- the reaction O2* → 2 O* on Ir(111) precovered with 2.5 Me-amd per nm², 1.61 nm² cell, Me-amd: N,N'-dimethylacetamidinate: rev-vdW-DF2 TS bond distance of the cleaving O–O bond 1.66 angstrom, ν$_{imag}$ of the transition state (magnitude, slab frozen) 357 1/cm, net Bader charge of the adsorbate at the transition state -0.98 e, zero-point energy correction to the forward activation energy -0.03 eV
- ordered Mg$_{0.5}$Zn$_{0.5}$O in Pmc2$_1$, No. 26, Rh substitutional on Mg, chemically ordered alloy: r²SCAN with HSE06 band edges (remark: less sure for a partly filled d or f shell; an unsure finite-size correction; the host's gap may be too narrow) (3+/2+) triple donor level above the valence band 0.59 eV, (3+/2+) triple donor level below the conduction band 3.27 eV
- zinc-blende GaP in F-43m, Cd on Ga's site next to interstitial H, charge -1, spin 1/2, about C3v symmetry, nucleus: Ga with 4 P at 2.34 to 2.36 Å, 4.89 Å from the atom with the most spin, mean of 3 alike: DD-PBE0 on HSE06 geometries (remark: this charge is never the stable one) spin density integrated over the atom's Voronoi cell 0.005 electrons
- monoclinic As$_2$Te$_3$, Ba substitutional on As, 4i Wyckoff site, 3 Te neighbours, mean distance 2.67 Å, chemical potentials set to the elemental phases: HSE06 hybrid DFT (remark: a lower state may be missing; not converged with the cell's size; not checked against measurements) defect formation energy ΔH$_D$,q (q = +1, E$_F$ = E$_V$) -2.74 eV
- hydroxylated α-cristobalite SiO$_2$(101) (single silanols, 4.9 OH/nm²), band of the Hf-C stretch of CH bonded to two C and Hf (mixed with the skeletal bend at CH bonded to two C and Hf; 2 modes per cell) at the reacting site after the step O-H* + HfCp2Me2 → O-Hf(C5H5)2Me* + CH4, 1.6 nm² surface cell: DFT (PBEsol) (remark: not checked against measurements; the product may have lower forms; less sure, as it couples to atoms that were held) integrated IR absorption intensity per cell, polarised along the surface normal 2.5 km/mol
- gaseous Hf(MeCp)2(OMe), name: methoxobis(methylcyclopentadienyl)hafnium: G0W0@ωB97X-D3(BJ)//ωB97X-D3(BJ) (remark: not checked against measurements) vertical ionization energy from occupied level 13 (counted from the HOMO, degenerate levels as one) 14.3 eV, vertical ionization energy from occupied level 14 (counted from the HOMO, degenerate levels as one) 14.5 eV, vertical ionization energy from occupied level 15 (counted from the HOMO, degenerate levels as one) 14.9 eV, vertical ionization energy from occupied level 16 (counted from the HOMO, degenerate levels as one) 14.9 eV, vertical ionization energy from occupied level 17 (counted from the HOMO, degenerate levels as one) 16.5 eV, vertical ionization energy from occupied level 18 (counted from the HOMO, degenerate levels as one) 17.5 eV
- hexagonal BN, B–Al defect pair (B$_{N}$–Al$_{B}$), at the measured lattice, charge +3, spin 1/2, about Cs symmetry, nucleus: B with 3 N at 1.42 to 1.51 Å, 2.55 Å from the atom with the most spin, mean of 2 alike: r²SCAN on HSE06 geometries (remark: in a test radical the isotropic part was over 25% off the all-electron value) ¹¹B isotropic HFCC 19.2 MHz, A$_{dip}$(¹¹B) (A∥ = A$_{iso}$ + 2A_dip) 1.88 MHz
- monoclinic HfO$_2$ in P2$_1$/c, No. 14, Sn–S defect pair (Sn$_{Hf}$–S$_{O}$), charge +4, at a 3-fold site of O, C1 symmetry, local vibrational mode: the highest of 2, mainly a stretch of O-S: HSE06 at r²SCAN's lattice (remark: its lab check passed, but had no case like this) ν$_{harm}$ 1019 1/cm
- CH3CH2I adsorbed on Mo(110) precovered with 5.3 I per nm², 1.12 nm² cell: rev-vdW-DF2 (remark: this method missed its lab check on clean surfaces) chemisorption or physisorption energy (negative if bound) -0.77 eV, coverage-induced change in adsorption energy from the clean surface (positive if weaker) 0.64 eV
- SiH$_3$Cl adsorbed on Si-terminated MnP-structured RhSi(011) (b < a < c) precovered with 15.2 F nm⁻², supercell area of 1.58 nm²: optB88-vdW//rev-vdW-DF2 (remark: the same calculation in rev-vdW-DF2 missed its lab check on clean surfaces; the surface itself rearranges; the layer rearranges into a lower form than its reference; an adsorbed state may be short-lived; the layer has a lower arrangement that the search missed; may include a further rebuilding of the surface; the layer is metastable; the clean surface was searched harder than the layer; it binds differently on the clean surface) coverage-induced change in adsorption energy from the clean surface (positive if weaker) 0.19 eV
- CoSi$_2$(111) without adsorbates, its outer trilayer consisting of one Co plane between two Si planes, C atom (bonded to N and 2 C; one of 2 alike) of intact adsorbed benzotriazole, surface concentration Γ = 0.91 nm⁻²: r²SCAN ΔSCF on r²SCAN+rVV10 geometries (remark: its lab check passed, but had no case like this) binding energy of the C 1s photoemission line (zero at the Fermi level, calibrated using one measured line) 286.08 eV
- bare RuAl(110) surface, ordered monolayer of the phosphonic acid C10H6F17O3P (R-PO(OH)2 → RPO3H* + ½ H2, R = 1H,1H,2H,2H-perfluorodecyl), 2.66 × 10¹⁴ molecules/cm², 1 per cell: rev-vdW-DF2 (remark: this kind of calculation missed its lab check; r2SCAN+rVV10's magnetism here may be an artefact; such changes were mostly too negative) WF shift vs. uncoated substrate -0.71 eV